1. hexagonal LuHAt2 (P63/mmc): DD-RSH-CAM calculated energy gap 3.5 eV